Computed values

the intermediate in the aqueous cleavage of the Si-O bond of Si(OSiH3)2(CH3)-OSiH3 (a cluster model of a low-k organosilicate) by NH3, 3 further explicit waters, etchant at 1 mol/L, associative path; at this point: adduct; B3LYP-D4/C-PCM; r(Si–O_leaving) 1.762 angstrom; d(Si–N) of the new bond 2.089 angstrom; entering group–reaction centre–leaving group bond angle 175 degrees
gas-phase reaction Si3H8 + H2O → SiH2(SiH3)(OH) + SiH4; ωB97M(2)//PBE0-D3(BJ) (remark: not checked against measurements); reaction enthalpy ΔHr at T = 298 K -75.6 kJ/mol
monoclinic IGZO [No. 10], silicon–zinc complex (Si_Ga–Zn_Ga), with its cations ordered, in its lowest form at each charge; DD-r2SCAN (remark: the supercell may bias an open shell's anisotropy; not checked against measurements); minimum principal component of the elastic dipole tensor, charge state +1, Fermi level at the valence band maximum (positive for expansion) -0.8 eV; P2 (principal elastic dipole components ordered P1 ≤ P2 ≤ P3, positive = expansive), q = +1, EF = E_VBM -0.4 eV; maximum principal elastic dipole, charge +1, EF − E_VBM = 0 (positive for expansion) 8.9 eV
HF2⁻-mediated In–O bond breaking with NH4⁺ participation in the In2O3 model compound In(OH)2(H2O)-OIn(OH)2(H2O) in water, 3 further explicit waters, etchant at 1 mol/L, its parts already together, a path on which the metal first binds the new group; LC-ωPBE-D3(BJ)/SMD//B3LYP-D4 (remark: this method missed its lab check; rough, as its top isn't a saddle; the metal has fewer neighbors than in many solids, so may react far more easily than its film; the metal may hold too few waters; ωB97M-V's barriers on metals are below measured ones; forms with a further bridge, which can be much lower, were left out); activation free energy at 25 °C (largest rise from the reactants or any earlier minimum) 39.8 kJ/mol; log10(k_Eyring/s⁻¹) per bond at 25 °C with 1 mol/L pre-associated etchant 5.8
bare AlN(10-10), etch step *AlCl + HCl(g) → *AlCl-Cl + H (on 1 N) (HCl splitting its H-Cl bond; once the site has reacted with 1 HCl), 0.93 nm² cell; rev-vdW-DF2//r2SCAN+rVV10 (remark: not checked against measurements; a barrierless path may exist; a higher saddle may lie on the way; other bonds change too; the product isn't quite the equation's; the saddle covers only a later part of the step; the saddle covers only part of the step); activation energy of the reverse reaction 0.03 eV
the gas-phase reaction SiHMe(OEt)2 → SiH(OEt)2 + Me; ωB97M-V//PBE0-D3(BJ); bond strength as the dissociation enthalpy at T = 298 K 406.2 kJ/mol; Gibbs free energy of reaction at 298 K and 1 bar 355 kJ/mol; Gibbs free energy of reaction at 500 K and 1 bar 320 kJ/mol; Gibbs free energy of reaction at 700 K and 1 bar 286 kJ/mol
α-cristobalite SiO2(101) surface with 4.9 single silanols/nm², etch step (*O)3SiBr + HF(g) + H2O(g) → (*O)2SiBrF + *OH + H2O(g) (HF breaking the Si-O back bond, with H2O as the proton's relay), 1.63 nm² cell; r2SCAN+rVV10 (remark: not checked against measurements; a better way to the gas may need less); desorption energy of the gas-phase product 0.75 eV
the gas-phase oxidative addition MoI4 + HCl → MoHClI4; ωB97X-D3(BJ); d(Cl–H) of the broken bond in the product 3.61 angstrom; Mayer's bond order for the ruptured chlorine-hydrogen bond in the reaction product 0.02; newly formed Mo–Cl bond distance in the product 2.26 angstrom; Mayer bond order of the product's new molybdenum–chlorine bond 1.13; newly formed Mo–H bond distance in the product 1.63 angstrom; Mayer bond order of the product's new molybdenum–hydrogen bond 0.76
H-transfer step from adsorbed SiH2I2 to the Mo(321) surface, SiH2I2* → SiHI2* + H*; RPBE//rev-vdW-DF2 (remark: it probably has a faster way to split; only an estimate, as no saddle converged; a reactant or product has no intact minimum); ETS relative to the gas-phase reactant -0.34 eV
amorphous phase of In-Ga-Zn-O with 4:2:3 cation stoichiometry, O atom (bonded to 3 In; 3.98 Å from the defect) at an O vacancy (charge +2; the missing O was bonded to 1 In, 1 Ga and 2 Zn; nearest metals Zn at 2.3 Å, Zn at 2.3 Å, Ga at 2.9 Å, Ga at 3.2 Å and In at 3.7 Å); HSE06 on r2SCAN geometries (remark: such values missed their lab check; a learned potential made the glass; includes a lasting rearrangement of the glass); ¹⁷O C_Q 6.19 MHz
orthorhombic disilicon dinitride oxide [No. 36], ruthenium-on-silicon substitution (Ru_Si); r2SCAN; dNN(Ru–O) at q = +1 1.81 angstrom; displacement of Ru from the lattice site in charge state +1 0.18 angstrom; dNN(Ru–O) at q = 0 1.84 angstrom; displacement of Ru from the lattice site in charge state 0 0.25 angstrom; dNN(Ru–O) at q = -1 1.95 angstrom; displacement of Ru from the lattice site in charge state -1 0.35 angstrom
reaction SO(OH)2(g) + e⁻ → SO2(OH)⁺(g) + H(g) + 2e⁻, parent molecule: sulfurous acid; PBE0-D3(BJ)//ωB97X-D3(BJ) (remark: not checked against measurements); thermochemical threshold at 0 K 13.18 eV
P21/c monoclinic phase of ZrO2 with Ga dopants at 6.25% of cation sites and charge-neutralizing O vacancies at 1.56% of sites, clamped to the polar phase's (001) plane at +3% biaxial strain, in its own lowest orientation, one quasi-random Zr30Ga2O63 cell; HSE06 on r2SCAN+rVV10 geometries (remark: not checked against measurements); calculated band gap (counting any defect levels) 5.25 eV
SnP [I4mm]; r2SCAN + Boltzmann transport with electron-phonon scattering (remark: this method missed its lab check on Hall coefficients for a constant mean free path; so anisotropic that a polycrystal's value can lie far from the mean); low-field Hall coefficient R0 for H ∥ a at T = 295 K -2.22 ×10⁻¹⁰ m³/C; low-field ordinary Hall coefficient RH at 295 K for B ∥ c -2.40 ×10⁻¹⁰ m³/C; orientationally averaged weak-field ordinary Hall coefficient at 295 K -2.28 ×10⁻¹⁰ m³/C; phonon-limited Hall mobility at 295 K from direction-averaged transport coefficients 27 cm2/V·s
ClF3/C54-TiSi2(001), clean surface, coverage 0.64 per nm², reacted: split into Cl (on Ti) and 3 × F (on Ti), 3 Cl-F bonds opened; r2SCAN+rVV10 (remark: the thin slab distorts; the surface is metastable, as it has a lower form); non-local van der Waals contribution to the adsorption energy -0.21 eV
gaseous BrF5, name: bromine pentafluoride; ωB97M-V without VV10//ωB97X-D3(BJ); dipole moment 1.49 D